DFT results

compound & symmetry & case & theory & remark & result \\
\hline
wurtzite AlN & - & vacant Al site adjacent to a S-for-N substitution, charge -2, atom: N with 3 Al at 1.78 to 1.80 Å, 2.1 Å from the defect & r2SCAN ΔSCF & such values missed their lab check & ΔE$_B$(N 1s) relative to the perfect crystal -2.67 eV; initial-state contribution to the N 1s core-level shift relative to the perfect crystal -2.56 eV; core-hole screening component of the nitrogen 1s XPS chemical shift vs. the defect-free crystal -0.11 eV \\
In-Zn-O in the amorphous phase (In:Zn at. ratio 1:1) & - & O atom (of those within 4 Å) whose 1s level changes most at an O vacancy (charge 0) & r2SCAN with a full core hole & such values missed their lab check; a learned potential made the glass; some sites may ionize in a larger cell; some sites aren't minima in HSE06; some sites include a lasting rearrangement of the glass & first-moment (centroid) shift ΔE of the O K-edge absorption versus the same atom in the defect-free host, mean for 15 sites -0.06 eV; shift in the center of gravity of the O K-edge absorption spectrum relative to the same atom in the defect-free structure, lowest value among 15 sites -0.27 eV; ΔE$_{centroid}$ (O K-edge XAS, same atom with defect minus without, max over 15 sites) 0.34 eV; 1σ spread in the O K-edge centroid shift across 15 sites 0.18 eV; defect-induced shift of the O K-edge XANES centroid for the same atom (mean of the 5 sites with 2 In + 2 Zn coordination) -0.12 eV; defect-induced shift of the O K-edge XANES centroid for the same atom (mean of the 5 sites with 1 In + 3 Zn coordination) -0.12 eV \\
unsupported (100) nanosheet comprising 6 cationic layers of antipolar Pbca-ZrO$_2$ & - & orientation given for a 10.1 × 5.3 × 5.1 Å bulk cell, each surface carrying 2 adsorbed HF per 27 Å² & LDA on r2SCAN+rVV10 geometries & not checked against measurements; sensitive to the arrangement of H & unsigned vacuum potential jump ΔV$_{vac}$ between opposite faces 0.00 eV \\
O_i in low-density a-InGaZnO$_4$ (ρ = 5.53 g/cm³) & - & site forming a peroxide in charge state 0, one O bonded to Ga (1.87 Å) and Zn (1.95 Å), the other to two Zn (1.96 and 2.19 Å), Fermi level at the CBM, relative to ½O$_2$ & HISS & a learned potential made the glass; not checked against measurements, and a related check on crystals missed; one site in one model; includes a lasting rearrangement of the glass & formation energy in charge state 0 1.14 eV \\
bare TiO$_2$ rutile (110) surface & - & surface O atom (bonded to 3 Ti, and to Hf of the adsorbate; 1.1 Å below the adsorbate-free surface's top heavy atom) beside the adsorbed product of the step Hf(NMe2)4 → Hf(NMe2)3* + NMe2*, surface concentration Γ = 0.87 nm⁻² & r2SCAN on r2SCAN+rVV10 geometries & the product may have lower forms & O Bader charge (ground state) -1.26 e; final-state Bader charge of O, including the core-hole charge -0.81 e \\
ordered In$_{0.75}$Al$_{0.25}$As & No. 215 & interstitial Cu atom, atomically ordered alloy, growth limit most favourable to defect formation, copper chemical potential of 0 eV measured from the element & r2SCAN+rVV10 with HSE06 band edges + a hydrogenic model with r2SCAN's band mass & a lower state may be missing; not checked against measurements & defect formation energy ΔH$_D$,q (q = 0, E$_F$ = E$_V$) 1.48 eV \\
H-transfer step from adsorbed CH$_3$CH to the Co(0001) surface, CH$_3$CH* → CH$_3$C* + H* & - & - & harmonic transition-state theory on r2SCAN+rVV10//rev-vdW-DF2 & the same calculation in rev-vdW-DF2 missed its lab check on barriers & log10 of the forward rate coefficient in s⁻¹ at 200 °C 11.4; log10 of the forward rate coefficient in s⁻¹ at 300 °C 11.7; log10 of the forward rate coefficient in s⁻¹ at 400 °C 11.9; log10 of the reverse rate constant in s⁻¹ at 300 °C, per site at unit coverages 6.6 \\
GaAs & F-43m & in shear on (001) along [100], other stresses relaxed & r2SCAN meta-GGA & - & stiffness of the softest long-wavelength acoustic mode at a shear strain of 28% 8.0 GPa \\
TiO$_2$ (rutile) & - & (110) film strained 50% of the way to the lattice of MoO2, space group Imma, the ideal rutile cell's axes a ≤ b & DFT (PBEsol) & not checked against measurements & cell parameter a 4.671 Å; unit-cell edge length b 4.671 Å; unit cell parameter c 2.856 Å; volume per formula unit 31.15 Å3; maximum absolute deviation of the lattice angles α, β, γ from 90° 1.2 degrees \\
gas-phase dissociative ionization e⁻ + Ir(MeCp)(chd) → Ir(MeCp) + chd⁺ + 2 e⁻ & - & chd: 1,3-cyclohexadiene & r2SCAN-D4//ωB97X-D3(BJ) & not checked against measurements & thermodynamic threshold energy at 0 K 12.56 eV \\
amorphous SiOCN with 11 at.% H (Si$_{40}$O$_{40}$N$_{18}$C$_{10}$H$_{14}$ model) & - & reaction Si-C + HF → Si-F + H-C of one molecule with one Si-C bond, at one 1.88 Å bond picked as typical, with the attacked Si bonded to 2 O, 1 N and 1 C, and the leaving C to 2 H and 2 Si at angles of 106°, 106° and 129° to the bond, at the transition state & r2SCAN+rVV10 & the glass is a bond-switching model & Bader charge on the attacked Si atom 3.12 e; leaving C Bader charge -1.36 e; Bader charge q of the F from the incoming molecule -0.79 e; Bader charge on the transferred H atom 0.46 e \\
HfO$_2$($\bar{1}$11) (monoclinic, hydroxylated, terminal OH 2.3/nm², bridging OH 2.3/nm²) & - & band of the antisymmetric C-H stretch of CH3 bonded to Si (6 modes per cell) at the reacting site after the step O-H* + SiMe3Cl → O-SiMe3* + HCl, in-plane cell area of 1.3 nm² & DFT (PBEsol) & the product may have lower forms & d$_{avg}$ of the bonds involved in the stretching mode 1.105 Å \\
GaAs (F-43m) with Be on 3.7% of the Ga sites (8.1×10²⁰ cm⁻³) & - & periodic array of neutral dopants, at the undoped r2SCAN lattice, no spin-orbit coupling & TASK on r2SCAN geometries & not checked against measurements & CBM-referenced L-valley energy of the dopant-free host 0.337 eV; Δ(E$_L$ − E$_c$) of the L conduction valley on doping -0.013 eV \\
SiO2 & P3121 & α-quartz structure, in tension along [10-11], other stresses relaxed & r2SCAN meta-GGA & the indices depend on the axes' setting, which may be turned 180° about c from the usual one & frequency of the softest non-translational phonon mode in a small supercell under 30% tensile strain (negative values denote imaginary modes) 2.36 THz \\
a-MoO$_3$ vs. a-SiO$_2$ substrate pair (the former modeling Mo native oxide with 4.1 OH/nm², the latter with 4.1 OH/nm²) & - & initial uptake of MoCl5 after the inhibitor butanethiol (100 Pa; a layer with a one-molecule gap in each cell wherever it stays), p$_{precursor}$ = 10 Pa & transition-state theory on HSE06-D3(BJ)//r2SCAN+rVV10 (no better than guessing on published processes) & r2SCAN+rVV10 missed its lab check on sticking probabilities; first steps on ideal surfaces, not a film's selectivity; one patch of a glass that a learned potential made; the limits are for a further step that takes 1 s or no time; the slab has a lower form; this approach missed its lab check on selectivity; uptake on SiO2 may be too low; uptake on oxidised Mo is rough & lower-bound log₁₀ uptake-rate ratio, oxidised Mo/SiO$_2$, at 250 °C -4.7; lower-bound log₁₀ uptake-rate ratio, oxidised Mo/SiO$_2$, at 400 °C -3.8; upper limit of lg(R_Mo,ox/R_SiO$_2$) at T = 250 °C -2.3; upper limit of lg(R_Mo,ox/R_SiO$_2$) at T = 400 °C -2.0 \\
ZrO$_2$:Y,Nb (6.25 and 6.25 cat%, respectively) in the monoclinic P21/c phase & - & unstressed, disorder represented by a single Zr$_{28}$Y$_2$Nb$_2$O$_{64}$ quasirandom cell & DFT (PBEsol) & not checked against measurements & direction-averaged optical permittivity 5.36 \\